First-principles data

At the DFT (PBEsol) level, KUF6 [R-3] shows a volume per atom of 17 Å^3/atom.